DFT results

Compound & Symmetry & System & Functional & Remark & Result & experiment \\
\hline
trigonal RbKNaSb & P$\bar{3}$m1, No. 164 & - & PET-MAD-S 1.6+D3(BJ) (machine-learned potential) & - & elastic stiffness constant C$_{44}$ 9.07 GPa; ν$_{H}$ 0.203; longitudinal sound velocity v$_{l}$ (polycrystalline) 3.107 km s⁻¹; aggregate shear-wave velocity V$_{S}$ 1.896 km s⁻¹; Debye temperature derived from elastic moduli 184.7 K & - \\
hexagonal Ti$_{4}$SnSiC$_{2}$ & P$\bar{6}$m2, No. 187 & - & r2SCAN & - & V/N 14 Å^3/atom & - \\
monoclinic Ba$_{2}$La$_{2}$Cu$_{2}$Se$_{3}$S$_{3}$ & Pm, No. 6 & +1.5% biaxial strain in the (001) plane & HSE06 & - & calculated smallest direct gap 1.870 eV; strain energy 3.654 meV per atom; average in-plane stress (σ$_{xx}$ + σ$_{yy}$)/2 (tensile > 0) 1.337 GPa & - \\
tetragonal Y$_{2}$Fe$_{2}$O$_{5}$ & P4$_{2}$/m, No. 84 & - & r2SCAN & doubtful & V/N 12 Å^3/atom & - \\
tetragonal CrAlF$_{6}$ & P4/mmm, No. 123 & P4/mmm order with 67% unlike pairs & PBEsol & - & net magnetization 0.4 μB/atom & - \\
orthorhombic Pt$_{3}$Ni$_{3}$Zn$_{2}$ & Pmmm, No. 47 & - & HSE06 & - & V/N 13 Å^3/atom & - \\
monoclinic In$_{2}$Al$_{4}$AsPSb$_{4}$ & Cm, No. 8 & - & r2SCAN & - & shortest Al nearest-neighbour distance 2.515 angstrom; distance from Al to its farthest first-shell neighbor 2.679 angstrom & - \\
orthorhombic Nb$_{5}$Bi & Cmmm, No. 65 & - & PET-OMat-S (machine-learned potential) & - & lowest ω$_{opt}$(Γ) (< 0 if imaginary) 71.42 cm^-1 & - \\
Cd4Hg2SeSTe4 & C222, #21 & - & PBEsol & - & V/N 32 Å^3/atom & - \\
CaIrO3-type MgGeO$_{3}$ & - & - & HSE06+BSE & - & RI at 589 nm (incl. excitons) 1.995 & MgGeO3 (phase not stated): refractive index 1.741 (at 589 nm, least principal value) \\
MnIr3Al2 & P-3m1 & at 5 GPa & PBEsol & - & net magnetization 0.7 μB/atom & - \\
orthorhombic SrCrO$_{4}$ & Pnma, No. 62 & - & r2SCAN & - & D$_{calc}$ 4.006 g/cc; ⟨d$_{NN}$⟩ 1.791 angstrom; lattice parameter a 8.574 angstrom; lattice parameter b 5.547 angstrom; unit-cell parameter c 7.099 angstrom; mean distance d$_{avg}$ of the 12 nearest atoms from the Sr site 2.882 angstrom & SrCrO4 (monoclinic, P21/c): density 3.895 g/cm³ (288 K) \\
hexagonal La$_{2}$O$_{2}$S & - & -1% uniaxial strain along [1-100] & MS2 & - & calculated band gap 3.3 eV & - \\
tetragonal SrCu$_{6}$As$_{2}$ & P4/mmm, No. 123 & - & r2SCAN & - & density of states N(E) averaged over approximately E$_{F}$ ± 0.2 eV 0.272 states/eV per atom & - \\
rhombohedral W$_{2}$CoNiSi$_{2}$ & R$\bar{3}$m, No. 166 & - & PBEsol & - & lowest ω$_{opt}$(Γ) (< 0 if imaginary) 135.6 cm^-1 & - \\
monoclinic La$_{3}$Cu$_{2}$Sn$_{4}$ & C2/m, No. 12 & -2% biaxial strain in the (100) plane & LDA & - & density of states N(E) averaged over approximately E$_{F}$ ± 0.2 eV 0.431 states/eV per atom & - \\